{"compound": "La2Au3Ge", "space_group": "Pmm2", "method": "r2SCAN", "mean net atomic charge of La from Bader analysis [e]": 1.66, "mean net atomic charge of Au from Bader analysis [e]": -0.94, "mean net atomic charge of Ge from Bader analysis [e]": -0.49}